{"formula": "polar orthorhombic HfO2 (space group Pca2_1) with 3.12% of the cations replaced by Mg and 3.12% by Mo", "case": "zero stress, one Hf30MgMoO64 SQS supercell, coherent switching, oxygen moving across the cation planes, Pbcm pathway", "xc": "r2SCAN+rVV10", "remark": "this method missed its lab check; real films switch at far lower fields", "ideal coercive field from the steepest point of the switching energy profile, forward [MV/cm]": 17.8, "intrinsic coercive field from the maximum slope of the switching path, backward [MV/cm]": 17.8}
{"formula": "[Ce(C2H3O2)2(OH)(H2O)3] dissolved in water", "case": "distorted dodecahedral, doublet, ligand bound by 4 carboxyl O; ligand, in any protonation state: acetate", "xc": "ωB97M-V/SMD//B3LYP-D4 with no outer waters", "Ce partial atomic charge (IAO) [e]": 1.37, "mean intrinsic atomic orbital charge per acetate ligand [e]": -0.64, "hydroxo ligand charge q(OH) from IAO population analysis [e]": -0.54, "average intrinsic atomic orbital (IAO) charge per coordinated water molecule [e]": 0.15, "most positive H atomic charge (IAO) [e]": 0.427, "spin density condensed to the cerium atom": 1.01}
{"formula": "amorphous indium gallium oxide with an atomic In:Ga ratio of 1:5", "case": "Ga atom (bonded to 4 O; to 5 O without the defect; 2.24 Å from the defect) at an O vacancy holding one H (charge -1; as H on metal; the missing O was bonded to 3 Ga; nearest metals Ga at 1.9 Å, Ga at 2.1 Å, Ga at 2.2 Å, Ga at 3.2 Å and Ga at 3.3 Å)", "xc": "DFT-r2SCAN", "remark": "not checked against measurements; a learned potential made the glass; metals trap two of the electrons, and in HSE06 such forms are almost never as stable as charge +1; without the cell's charged background, about 0.2 eV higher per unit of positive charge; with the core hole its sign may differ", "initial-state Ga 1s binding energy relative to the average for gallium in the defect-free film [eV]": -0.09, "initial-state Ga 1s core-level binding energy shift relative to the same atom in the defect-free structure [eV]": 0.05}
{"formula": "B4 zinc oxide", "case": "vacancy-N pair (Va_O–N_O), charge +1, Cs symmetry, local vibrational mode: the 2nd highest of 3 found about its light atoms", "xc": "PBEsol at r2SCAN's lattice", "remark": "its lab check passed, but had no case like this; may lie within the host's longitudinal optical band", "harmonic vibrational frequency [1/cm]": 597}
{"formula": "α-aluminum oxide", "case": "La-Hf pair (La_Al–Hf_Al), charge +1, atom: O with 2 Al at 1.86 to 1.87 Å, 1 Hf at 2.07 Å and 1 La at 2.55 Å, 2.1 Å from the defect", "xc": "r2SCAN ΔSCF", "remark": "such values missed their lab check", "O 1s binding energy shift with respect to the pristine bulk [eV]": 0.00, "initial-state O 1s binding-energy shift with respect to the pristine crystal [eV]": 0.37, "final-state contribution to the O 1s core-level shift relative to the perfect crystal [eV]": -0.37}
{"formula": "OCH3-functionalized α-cristobalite SiO2(101) (4.9 groups/nm²)", "case": "O atom (in OH; bonded to H, and to C of the surface; donating an H bond to O) of reacted atomic O (turned into OH (with H from the slab, on C)), adsorbed at a surface density of 0.61 × 10¹⁴ per cm²", "xc": "r2SCAN ΔSCF on r2SCAN+rVV10 geometries", "remark": "not checked against measurements; other products may be lower", "E_B(O 1s) − E_B(O 1s of O bonded to 2 H in gas-phase H2O) [eV]": -2.67, "O 1s BE shift, initial-state part (reference: O bonded to 2 H in gas-phase H2O) [eV]": -0.66, "core-hole screening part of the O 1s CLS relative to O coordinated to 2 H in an isolated H2O molecule [eV]": -2.01}
{"formula": "Si(111), with one Cl on each top Si atom", "case": "etch step (*Si)3SiCl + Br(g) → (*Si)2SiBrCl + *Si• (Br• breaking the Si-Si back bond), 1.15 nm² cell", "xc": "r2SCAN+rVV10", "remark": "this method missed its lab check on barriers; semilocal DFT tends to lower or remove radicals' barriers", "intrinsic barrier from the adsorbed state [eV]": 0.98, "transition-state energy relative to the final state, E_TS − E_FS [eV]": 0.41}
{"formula": "reaction Ru(C2H5)Cp(CO)2* → Ru(C2H5)Cp(CO)* + CO* on Ru(10-15) precovered with 11.8 H per nm²", "case": "A = 1.69 nm²", "xc": "optB88-vdW//rev-vdW-DF2", "remark": "the same calculation in rev-vdW-DF2 missed its lab check on clean surfaces' barriers; the saddle has no imaginary mode on a rigid slab; it binds differently on the clean surface", "change in apparent activation energy relative to the clean surface, both measured from the gas phase [eV]": 1.48}